Simulation summary

gaseous MoCl5(AsH3)
functional: PBE0-D3(BJ)
shortest Mo-Cl distance (centre to ligand): 2.217 Å
longest Mo-Cl distance (centre to ligand): 2.310 Å
Mo-As distance (centre to ligand): 2.710 Å
intrinsic atomic orbital charge on the central Mo: 1.15 e
Bader charge on the central Mo: 2.05 e